First-principles data

When the reaction [C2H2O2]H* + RuO4 → [C2H2O2]ORuO2(OH)* at a full inhibitor layer of acetic acid (bound by AcOH + OH* → C2H3O2* + H2O; 3.4 per nm²), less one molecule per cell, on amorphous SiO2 surface bearing 4.1 OH groups per nm² (1.45 nm² surface unit cell) is calculated with optB88-vdW//r2SCAN+rVV10 (remark: not checked against measurements; one patch of a glass that a learned potential made; the slab has a lower form), the transition-state energy referenced to the reactants at infinite separation is 0.75 eV, the E_a from the adsorbed state is 1.31 eV and the ΔE_rxn (separated reactants → adsorbed products) is -0.99 eV.